Simulation summary

Cs1 I3 Rb2 (P3̄m1) / r2SCAN+rVV10 / electron occupation of the 5p subshell per cesium atom: 6.0 / Cs 5p-band center vs. VBM (occupied states): -6.89 eV / electron occupation of the 4p subshell per rubidium atom: 6.0 / Rb 4p-band center vs. VBM (occupied states): -9.37 eV / electron occupation of the 5p subshell per iodine atom: 5.8 / I 5p-band center vs. VBM (occupied states): -0.41 eV
Cu2 Ge1 In1 (P2₁/m) / DFT (r2SCAN) / electron occupation of the 4s subshell per germanium atom: 1.6 / occupied Ge 4s band centre relative to E_F: -8.47 eV / electron occupation of the 4p subshell per germanium atom: 3.0 / occupied Ge 4p band centre relative to E_F: -3.44 eV
Cu1 Sb2 Sc6 (P6̄2m) / DFT (r2SCAN) / electron occupation of the 5p subshell per antimony atom: 4.1 / occupied Sb 5p band centre relative to E_F: -3.46 eV
Cl4 Cs2 I2 Mo1 (I4/mmm) / r2SCAN+U+rVV10 / electron occupation of the 5p subshell per cesium atom: 6.0 / Cs 5p-band center vs. VBM (occupied states): -6.98 eV / electron occupation of the 4d subshell per molybdenum atom: 4.5 / Mo 4d-band center vs. VBM (occupied states): -3.40 eV / electron occupation of the 5p subshell per iodine atom: 5.4 / I 5p-band center vs. VBM (occupied states): -0.85 eV
KTlPuCl6 (Cc) / r2SCAN+U / electron occupation of the 5f subshell per plutonium atom: 4.8 / Pu 5f-band center vs. VBM (occupied states): -1.53 eV / electron occupation of the 3p subshell per chlorine atom: 5.4 / Cl 3p-band center vs. VBM (occupied states): -1.46 eV
As2 C1 Hf4 N1 (P3̄m1) / DFT (r2SCAN) / electron occupation of the 5d subshell per hafnium atom: 2.8 / occupied Hf 5d band centre relative to E_F: -3.28 eV / electron occupation of the 2p subshell per carbon atom: 3.4 / occupied C 2p band centre relative to E_F: -3.41 eV / electron occupation of the 4s subshell per arsenic atom: 1.5 / occupied As 4s band centre relative to E_F: -11.40 eV
Ba2ScPd7P3 (I-4m2) / DFT (r2SCAN) / electron occupation of the 3p subshell per phosphorus atom: 4.0 / occupied P 3p band centre relative to E_F: -3.33 eV
Cl8 Hg2 K1 La1 (P1̄) / r2SCAN+rVV10 / electron occupation of the 3p subshell per potassium atom: 6.0 / K 3p-band center vs. VBM (occupied states): -11.08 eV / electron occupation of the 5d subshell per lanthanum atom: 1.5 / electron occupation of the 4f subshell per lanthanum atom: 0.2 / La 4f-band center vs. VBM (occupied states): -0.82 eV / electron occupation of the 5d subshell per mercury atom: 9.9
Ac1 As2 Cs3 O6 (P3̄m1) / DFT (r2SCAN) / electron occupation of the 4s subshell per arsenic atom: 1.2 / As 4s-band center vs. VBM (occupied states): -7.19 eV / electron occupation of the 4p subshell per arsenic atom: 1.9 / As 4p-band center vs. VBM (occupied states): -3.47 eV / electron occupation of the 2p subshell per oxygen atom: 4.9 / O 2p-band center vs. VBM (occupied states): -2.40 eV
Ba6 Ga3 O1 (P2₁) / DFT (r2SCAN) / electron occupation of the 5p subshell per barium atom: 5.9 / occupied Ba 5p band centre relative to E_F: -14.23 eV / electron occupation of the 4s subshell per gallium atom: 1.6 / occupied Ga 4s band centre relative to E_F: -5.53 eV / electron occupation of the 4p subshell per gallium atom: 3.0 / occupied Ga 4p band centre relative to E_F: -0.88 eV
Co1 La1 Ni4 (Cmmm) / DFT (r2SCAN) / electron occupation of the 3d subshell per nickel atom: 8.8 / occupied Ni 3d band centre relative to E_F: -1.98 eV
Au2 Pt1 Zn3 (C2/c) / DFT (r2SCAN) / electron occupation of the 5d subshell per platinum atom: 9.4 / occupied Pt 5d band centre relative to E_F: -3.15 eV / electron occupation of the 5d subshell per gold atom: 9.8 / occupied Au 5d band centre relative to E_F: -4.95 eV / electron occupation of the 3d subshell per zinc atom: 10 / occupied Zn 3d band centre relative to E_F: -7.58 eV
ordered Hf₀.₅Zr₀.₅Ge (Pmc2₁) / DFT (r2SCAN) / electron occupation of the 4p subshell per germanium atom: 2.9 / occupied Ge 4p band centre relative to E_F: -3.79 eV
In1 S4 Zr2 (P2/m) / r2SCAN+rVV10 / electron occupation of the 5s subshell per indium atom: 1.8 / occupied In 5s band centre relative to E_F: -3.83 eV / electron occupation of the 5p subshell per indium atom: 1.0 / electron occupation of the 4d subshell per zirconium atom: 2.7 / electron occupation of the 3p subshell per sulfur atom: 4.6 / occupied S 3p band centre relative to E_F: -3.95 eV
Ag2 Au6 Pt1 (C2/m) / DFT (r2SCAN) / electron occupation of the 5d subshell per platinum atom: 9.2 / occupied Pt 5d band centre relative to E_F: -2.41 eV / electron occupation of the 4d subshell per silver atom: 9.9 / occupied Ag 4d band centre relative to E_F: -4.59 eV / electron occupation of the 5d subshell per gold atom: 9.8 / occupied Au 5d band centre relative to E_F: -4.28 eV
C12H14N2NiO8 (P-1) / r2SCAN+rVV10 / electron occupation of the 2p subshell per nitrogen atom: 3.5 / N 2p-band center vs. VBM (occupied states): -4.99 eV / electron occupation of the 1s subshell per hydrogen atom: 0.5 / H 1s-band center vs. VBM (occupied states): -7.05 eV / electron occupation of the 3d subshell per nickel atom: 8.2 / Ni 3d-band center vs. VBM (occupied states): -1.30 eV
C2 Cu1 Ga1 Nb4 (P6̄m2) / DFT (r2SCAN) / electron occupation of the 4d subshell per niobium atom: 4.1 / occupied Nb 4d band centre relative to E_F: -3.14 eV / electron occupation of the 3d subshell per copper atom: 9.6 / occupied Cu 3d band centre relative to E_F: -3.13 eV / electron occupation of the 4s subshell per gallium atom: 1.1 / occupied Ga 4s band centre relative to E_F: -6.50 eV
Ag2 Au3 Pd1 (P2₁/m) / DFT (r2SCAN) / electron occupation of the 4d subshell per palladium atom: 9.5 / occupied Pd 4d band centre relative to E_F: -2.16 eV / electron occupation of the 4d subshell per silver atom: 9.9 / occupied Ag 4d band centre relative to E_F: -4.52 eV / electron occupation of the 5d subshell per gold atom: 9.8 / occupied Au 5d band centre relative to E_F: -4.24 eV
Co6 Ge6 Tb1 (P6/mmm) / DFT (r2SCAN) / electron occupation of the 4p subshell per germanium atom: 2.9 / occupied Ge 4p band centre relative to E_F: -4.14 eV
H5 Na3 O16 Se4 (P1̄) / DFT (r2SCAN) / electron occupation of the 1s subshell per hydrogen atom: 0.4 / H 1s-band center vs. VBM (occupied states): -6.85 eV / electron occupation of the 4p subshell per selenium atom: 1.5 / Se 4p-band center vs. VBM (occupied states): -5.13 eV / electron occupation of the 2p subshell per oxygen atom: 4.9 / O 2p-band center vs. VBM (occupied states): -2.06 eV
C₆H₆ClN₅ (P2₁) / r2SCAN+rVV10 / electron occupation of the 3p subshell per chlorine atom: 5.7 / Cl 3p-band center vs. VBM (occupied states): -0.31 eV
Co6OF11 (Cm) / r2SCAN+U / electron occupation of the 3d subshell per cobalt atom: 7.1 / Co 3d-band center vs. VBM (occupied states): -2.63 eV / electron occupation of the 2p subshell per oxygen atom: 5.0 / O 2p-band center vs. VBM (occupied states): -2.71 eV / electron occupation of the 2p subshell per fluorine atom: 5.7 / F 2p-band center vs. VBM (occupied states): -4.42 eV
Au2 Ba1 Bi1 P1 (P2₁/m) / r2SCAN+rVV10 / electron occupation of the 6p subshell per bismuth atom: 3.6 / occupied Bi 6p band centre relative to E_F: -2.65 eV / electron occupation of the 3p subshell per phosphorus atom: 4.2 / occupied P 3p band centre relative to E_F: -3.50 eV
Al1 As2 Ni9 (P4/mmm) / DFT (r2SCAN) / electron occupation of the 4p subshell per arsenic atom: 3.7 / occupied As 4p band centre relative to E_F: -5.99 eV